First-principles data

Compound, Space group, Method, Result
K₂TiHF₇, #11, r2SCAN, shortest H–F bond length 0.96 angstrom; shortest Ti–F bond length 1.86 angstrom; shortest K–F bond length 2.67 angstrom
Na4Y3SbTe8, R-3m, r²SCAN+rVV10, ΔEf -1.31 eV/atom
LuTa₇O₁₉, #188, r2SCAN, average atomic basin volume of lutetium from Bader analysis 13.1 Å3; average atomic basin volume of tantalum from Bader analysis 8.9 Å3; average atomic basin volume of oxygen from Bader analysis 13.2 Å3
ZrCoP, #62, r2SCAN, Fermi-level DOS projected onto Zr 4d orbitals (per eV per Zr atom) 0.12; Fermi-level DOS projected onto Co 3d orbitals (per eV per Co atom) 0.26; Fermi-level DOS projected onto P 3p orbitals (per eV per P atom) 0.030
Ca₂Pd₃Au₉, #21, r2SCAN, DOS at EF 0.21 per eV per atom
MnPdAuIn, #216, r2SCAN, V/N 17.1 Å³/atom
RuIrPd, P3m1, r2SCAN, shortest Ru–Ir bond length 2.64 angstrom; first-neighbor distance r(Ru–Ru) 2.65 angstrom; first-neighbor distance r(Pd–Pd) 2.72 angstrom
MnPdCl6, P-31m, r²SCAN+U+rVV10, Mn-site Vzz -1.38 ×10²¹ V/m²; asymmetry parameter of the electric field gradient at Mn 0.00; magnitude of CQ(Mn) 11.0 MHz; position of the highest-frequency peak in the manganese NQR spectrum 3.31 MHz; Cl-site Vzz 25.9 ×10²¹ V/m²; asymmetry parameter of the electric field gradient at Cl 0.42
C₁₄H₁₄MnN₂O₅S₂, #15, r²SCAN+rVV10, electron occupation of the 2p subshell per nitrogen atom 3.3; normalized first moment of the occupied N 2p projected density of states about the VBM -5.31 eV; electron occupation of the 1s subshell per hydrogen atom 0.6; normalized first moment of the occupied H 1s projected density of states about the VBM -7.32 eV; electron occupation of the 3d subshell per manganese atom 5.2; normalized first moment of the occupied Mn 3d projected density of states about the VBM -1.76 eV
Hf₄RhIn, #123, r2SCAN, plasma energy ħω_p 3.81 eV; Fermi velocity vF (rms) 4.51 ×10⁵ m/s; product of resistivity and mean free path 16.4 ×10⁻¹⁶ Ω m²; smallest principal plasma frequency 2.24 eV; maximum Drude plasma frequency 4.40 eV; best-axis ρλ 12.5 ×10⁻¹⁶ Ω m²
CuNi₂Se₄, #227, r2SCAN, imaginary part of the interband dielectric function at 3 eV 9.0; imaginary part of the interband dielectric function at 5 eV 3.6
Mg₇Cu, #187, r2SCAN, average QTAIM charge of Cu -2.87 e
Cs₂TlScBr₆, #148, r²SCAN+rVV10, E above hull 25 meV/atom; cohesion energy 3.53 eV/atom; D_calc 4.44 g/cm³; DFT+SOC formation energy -1.809 eV/atom
Ca₂AlTaO₆, #99, r2SCAN, ΔEf -3.26 eV/atom
BaMg₂In₄Ga, #166, r2SCAN, "real part ε1 of the complex permittivity for 633 nm light -17; optical dielectric constant (imaginary part, 633 nm) 25"
HgV₄Te₈, #216, r²SCAN+rVV10, electron occupation of the 5d subshell per mercury atom 9.9; normalized first moment of the occupied Hg 5d projected density of states about EF -7.54 eV; electron occupation of the 3d subshell per vanadium atom 3.9; normalized first moment of the occupied V 3d projected density of states about EF -1.96 eV; electron occupation of the 5s subshell per tellurium atom 1.8; normalized first moment of the occupied Te 5s projected density of states about EF -11.48 eV
ZrRh, #63, r2SCAN, imaginary part of the interband dielectric function at 3 eV 17; imaginary part of the interband dielectric function at 5 eV 12
Ca₂ZrRh₃, #65, r2SCAN, reflectivity for light of wavelength 450 nm 37 %; reflectivity for light of wavelength 550 nm 49 %; reflectivity for light of wavelength 633 nm 55 %; reflectivity for light of wavelength 650 nm 56 %
Sc₈CS₃, #166, r2SCAN, C-site Vzz 0.17 ×10²¹ V/m²; asymmetry parameter of the electric field gradient at C 0.00; S-site Vzz 1.72 ×10²¹ V/m²; asymmetry parameter of the electric field gradient at S 0.86; magnitude of CQ(S) 2.88 MHz; position of the highest-frequency peak in the sulfur NQR spectrum 1.61 MHz
LiAc₂BiO₆, #14, r2SCAN, average QTAIM charge of Li 0.91 e; average QTAIM charge of Bi 2.52 e; average QTAIM charge of Ac 2.29 e; average QTAIM charge of O -1.34 e
Y2Al, P63/mmc, r2SCAN, "CIELAB lightness L* 73; color coordinate a* 4; b* value 2; CIE 1976 a,b chroma 5"
Ba₂ScO₃F, #107, r2SCAN, stiffness matrix element C11 171 GPa; stiffness matrix element C12 63.8 GPa; stiffness matrix element C13 60.1 GPa; stiffness matrix element C33 145 GPa; stiffness matrix element C44 35.0 GPa; stiffness matrix element C66 67.1 GPa
pilsenite (Bi₄Te₃), -, r²SCAN+rVV10, imaginary part of the interband dielectric function at 3 eV 13; imaginary part of the interband dielectric function at 5 eV 2.6
C₁₅H₁₂N₂O, #2, r²SCAN+rVV10, hole effective mass at 13° from the c axis 6.5 m_0; hole effective mass along a direction 33° from [111̄] 11 m_0; hole effective mass along a direction 19° from [11̄0] 29 m_0
Na₂BaOS, #63, r2SCAN, E above hull 57 meV/atom; cohesion energy 3.81 eV/atom; D_calc 3.71 g/cm³
C₁₆H₁₆N₂O₄Zn, #13, r²SCAN+rVV10, average QTAIM charge of N -1.35 e; average QTAIM charge of H 0.07 e; average QTAIM charge of Zn 1.31 e; average QTAIM charge of C 0.33 e; average QTAIM charge of O -1.28 e
C₁₁H₁₆O₂, #4, r²SCAN+rVV10 shifted to the HSE06 gap, refractive index at 589 nm for light polarized along b 1.63; principal refractive index at 589 nm (39° from a) 1.73; RI at 589 nm (28° from the c axis) 1.77
Rb₂LiRhCl₆, #164, r²SCAN+rVV10 shifted to the HSE06 gap, long-wavelength refractive index 1.83; ε∞ 3.35; real refractive index (589 nm) 1.88; long-wavelength birefringence 0.003; birefringence at a wavelength of 589 nm 0.002; Abbe no. 24
Ba₄Ge₂Bi₅, #10, r²SCAN+rVV10, resistivity–mean free path product along the worst axis 44.5 ×10⁻¹⁶ Ω m²
Ga₇Al₅, #12, r2SCAN, resistivity–mean free path product along the worst axis 7.05 ×10⁻¹⁶ Ω m²
WICl3, C2/m, r²SCAN+U+rVV10, V/N 28.4 Å³/atom
CoGa4, R-3m, r2SCAN, unscreened plasma energy of the conduction electrons 6.07 eV; minimum unscreened plasma energy over polarizations 3.48 eV; lowest plasmon frequency 14.55 eV; localized surface plasmon resonance quality factor −ε1/ε2 at 633 nm 0.03; solar absorptivity of the opaque material 34 %; visible light transmittance of a 10 nm film 12 %